DFT results

TiNiCo6 (Fm-3m) / OFR2 (remark: doubtful) / volume per atom: 11 A^3/atom
TiHfBr5I (#8) / rVV10 (remark: doubtful) / volume per atom: 31 A^3/atom
TiZr2Hf2Se10 (#8) / rVV10 / volume per atom: 25 A^3/atom
Al7Cu2Ni3Pt2 (#38) / PBEsol / volume per atom: 13 A^3/atom
Ag2BeSiSe4 (#82) / r2SCAN / volume per atom: 22 A^3/atom
BaAs2P (#12) / HSE06 / volume per atom: 27 A^3/atom
Ga3AlHf8N4 (#166) / PBEsol / volume per atom: 15 A^3/atom
Sn2SrBa3O8 (#8) / r2SCAN / volume per atom: 16 A^3/atom
Ti4C2SSe (P-6m2) / PET-OMat-S (machine-learned potential) / volume per atom: 13 A^3/atom
NiRu3W4 (#69) / SevenNet-l3i5 (machine-learned potential) / volume per atom: 15 A^3/atom
trigonal InNa3Cl6 / r²SCAN+D4 / volume per atom: 25 A^3/atom
Mg4BiSbP2O12 (Amm2) / MACE-MPA-0 (machine-learned potential) / volume per atom: 13 A^3/atom